Calculated properties

crystal  space group  functional  slope of the HSE06 band gap with pressure [meV per GPa]  HSE06 gap's slope with the logarithm of the volume [eV]
AlScBa2Te5  Cmc2_1  HSE06, on r2SCAN+rVV10's cells  -112  3.67
Re6Sr2S11  R-3c  HSE06, on r2SCAN's cells  -60  3.62
CsCuI2  C2/c  HSE06, on r2SCAN+rVV10's cells  42  -0.60
Cs5S2Cl  P2_1/c  HSE06, on r2SCAN+rVV10's cells  251  -3.71
HgPdF4  P4/mbm  HSE06, on r2SCAN's cells  45  -4.11